Calculated properties

We ran r2SCAN+rVV10 with HSE06 band edges on hexagonal CdS(10-10) covered by hexagonal LaZn<sub>5</sub>(10-10) (remark: this method failed a lab check: a barrier's change between two metals on one substrate) and found that its electron injection barrier is -0.02 eV and its hole injection barrier is 2.21 eV. When the Y/6H-SiC(0001) interface is calculated with r2SCAN with HSE06 band edges (remark: this method failed its lab check), the electron injection barrier is 1.05 eV and the hole injection barrier is 1.86 eV. When Fd-3m LuRh2(110) on Pnnm FeP2(010) is calculated with r2SCAN+rVV10 with HSE06 band edges (remark: this method failed a lab check: a barrier's change between two metals on one substrate), the electron injection barrier is 0.37 eV and the hole injection barrier is 1.24 eV. We ran r2SCAN with hybrid band edges on a film of a-Zn<sub>0.6</sub>Dy<sub>0.4</sub>O<sub>0.87</sub>N<sub>0.22</sub> on Ge (remark: a learned potential made the glass; this method failed its lab check; 4f levels left out) and found that its CBO (Zn<sub>0.6</sub>Dy<sub>0.4</sub>O<sub>0.87</sub>N<sub>0.22</sub> relative to Ge) is 0.892 eV and its VBO (Ge relative to Zn<sub>0.6</sub>Dy<sub>0.4</sub>O<sub>0.87</sub>N<sub>0.22</sub>) is 1.624 eV. When the La/AlN(000-1) interface is calculated with r2SCAN with HSE06 band edges (remark: this method failed its lab check), the electron injection barrier is 2.24 eV and the hole injection barrier is 3.36 eV. We ran r2SCAN+rVV10 with HSE06 band edges on P42/mnm TaO2(110) on Fd-3m Ge(100) (remark: this method failed a lab check: a barrier's change between two metals on one substrate) and found that its electron injection barrier is 0.89 eV and its hole injection barrier is -0.22 eV. We ran r2SCAN+rVV10 with HSE06 band edges on P63/mmc Tc(10-10) on F-43m BP(110) (remark: this method failed a lab check: a barrier's change between two metals on one substrate) and found that its electron injection barrier is 1.28 eV and its hole injection barrier is 0.67 eV. We ran r2SCAN+rVV10 with HSE06 band edges on tetragonal CaO<sub>2</sub>(001) covered by orthorhombic Y<sub>4</sub>C<sub>5</sub>(110) (remark: this method failed a lab check: a barrier's change between two metals on one substrate) and found that its electron injection barrier is 3.06 eV and its hole injection barrier is 2.05 eV. We ran r2SCAN+rVV10 with HSE06 band edges on an Au(001) coating on LaAlO<sub>3</sub>(10−14) and found that its electron injection barrier is 1.91 eV. When SiC(110) [F-43m] covered by hexagonal WN(10-10) is calculated with r2SCAN+rVV10 with HSE06 band edges (remark: this method failed a lab check: a barrier's change between two metals on one substrate), the electron injection barrier is 0.52 eV and the hole injection barrier is 1.70 eV. Experimentally, WN on SiC (4H) has a Schottky barrier for electrons of 0.91 eV (n-type, before anneal). When Fm-3m Co2MnSi(110) on Pm-3m PbTiO3(110) is calculated with r2SCAN+rVV10 with HSE06 band edges (remark: this method failed a lab check: a barrier's change between two metals on one substrate), the electron injection barrier is 0.74 eV and the hole injection barrier is 1.97 eV. When the Nb<sub>3</sub>In/AlN(10-10) interface is calculated with r2SCAN with HSE06 band edges (remark: this method failed its lab check), the electron injection barrier is 2.72 eV and the hole injection barrier is 2.89 eV. When the ScSe/Si(111) interface is calculated with r2SCAN with HSE06 band edges (remark: this method failed its lab check), the electron injection barrier is 0.29 eV and the hole injection barrier is 0.83 eV. When the Ni<sub>2</sub>Ge/CdS(0001) interface is calculated with r2SCAN with HSE06 band edges (remark: this method failed a lab check: a barrier's change between two contacts on one III–V crystal; this method failed a lab check: a barrier's change between two nitrides or other such compounds on Si or Ge), the electron injection barrier is 0.27 eV and the hole injection barrier is 1.89 eV. We ran r2SCAN+rVV10 with HSE06 band edges on a Mg(0001) coating on WO<sub>3</sub>(010) and found that its electron injection barrier is -0.10 eV. We ran r2SCAN with hybrid band edges on amorphous Zn0.9Zr0.1O1.1 on 4H-SiC (remark: a learned potential made the glass; this method failed a lab check: barrier for electrons) and found that its CBO (Zn<sub>0.9</sub>Zr<sub>0.1</sub>O<sub>1.1</sub> relative to 4H-SiC) is -1.522 eV.